1. tetragonal CaRu2Zn2B (P4/mmm), neutral vacant Ru site, 24-site supercell: GGA-PBEsol density of electronic states g(E) within roughly 0.4 eV on either side of the Fermi level 0.628 states/eV per atom
2. Sc6PtS2 (P-62m): SevenNet-0 (machine-learned potential) ΔEf -1.11 eV atom⁻¹
3. cubic CoAgAl2 (Fm-3m), neutral vacant Ag site, 32-site supercell: GGA-PBEsol density of electronic states g(E) within roughly 0.4 eV on either side of the Fermi level 0.570 states/eV per atom, degree of spin polarisation around EF -0.97 %, maximum site-projected spin moment 0.057 μ_B
4. orthorhombic MgGa2GeN4 (Pmm2): r²SCAN strong-absorption onset (α = 10 μm⁻¹) 3.812 eV, reflectance R at λ = 589 nm 17.29 %, n(589 nm) 2.422, k (589 nm) 0.056, n(193 nm) 2.759, k (193 nm) 1.116
5. monoclinic Cd5S3Se2 (Cm), As dopant on a S site (site 1 of 2), 1 in every 9 substituted: MS-B86bl (remark: doubtful: it includes the strain energy of another functional's geometry) substitution energy E_sub 2.11 eV
6. monoclinic TeSe2 (C2/m), nanosheet, 1L nanosheet: HSE06+D3 average electron effective mass 0.28 m0
7. GaAlTe3 (Cc): LAK average electron effective mass 0.24 m0
8. monoclinic Sr2Pb4Te3Se3 (C2/m): r²SCAN volume 33.0 Å³ per atom
9. Y5S6 (C2/m), neutral H interstitial, 33-atom cell: r2SCAN+SOC density of electronic states g(E) within roughly 0.4 eV on either side of the Fermi level 0.316 states/eV per atom
10. monoclinic GeSiC (Cm), B dopant on a C site (site 1 of 2), 1 in every 12 substituted: r²SCAN a-axis lattice constant 11.43 Å, cell parameter along the b axis 3.333 Å, unit-cell parameter c 4.971 Å, average distance from the dopant site to its nearest neighbor 1.617 Å, ΔV_atom/V_atom 0.393 %
11. BaAuZn2Si (I4mm), (100) surface, 8.8 Å film: TASK density of electronic states g(E) within roughly 0.2 eV on either side of the Fermi level 0.395 states/eV per atom
12. L10 CoNi: SevenNet-l3i5 (machine-learned potential) volume 10.9 Å³ per atom
13. cubic HfFe4Pt (F-43m), neutral vacant Hf site, 24-atom supercell, elemental reference states: GGA-PBEsol formation enthalpy 5.00 eV
14. hexagonal ScTe (P63/mmc): OFR2 density of electronic states g(E) within roughly 0.4 eV on either side of the Fermi level 0.686 states/eV per atom
15. Sr5Ga5Bi (P-6m2), Pb substituting for Bi, 1 in 4: HSE density of electronic states g(E) within roughly 0.4 eV on either side of the Fermi level 0.211 states/eV per atom
16. rhombohedral MgAg4Al2 (R-3m), (0001) slab, 20.8-Å-thick slab: v2-sregTM vacuum work function 3.95 eV